DFT results

compound; symmetry; case; theory; remark; max. stable charge state q [e]; lowest thermodynamically stable charge state [e]
zinc-blende indium(III) phosphide; -; Fe substitutional on In; r2SCAN+rVV10 with HSE06 band edges; this method missed its lab check; 0.00; -1
B-niobium(V) oxide; C2/c; F substitutional on O, site 8f (2 × Nb, mean bond length 1.94 Å); HSE06; "a further charge may be stable; this method missed its lab check"; 1; 0.00
InAl7N8; Cm; Ti on Al's site, an ordered alloy, on the 4b site with 4 N neighbours at a mean 1.90 Å; HSE06; this method missed its lab check; 1; 0.00
zinc-blende indium(III) antimonide; -; C interstitial; HSE06; "a lower state may be missing; a further charge may be stable; this method missed its lab check"; 1; 0.00
indium gallium zinc oxide (ZnInGaO4); R3m; Ce substitutional on In; r2SCAN with HSE06 band edges; "a further charge may be stable; not checked against measurements"; 1; 0.00
ordered Sc0.125Al0.875N; Cm; Hf substitutional on Al, ordered compound, not a random alloy, Wyckoff site 2a, 4 × N at d_avg = 1.91 Å; r2SCAN with HSE06 band edges; "a further charge may be stable; this method missed its lab check"; 1; 0.00
hafnia (HfO2); Pca21; B interstitial; DD-RSH-CAM; "a lower state may be missing; this method missed its lab check"; 3; -1
2H-tungsten diselenide; P63/mmc; F substitutional on Se; DD-RSH-CAM; this method missed its lab check; 1; -1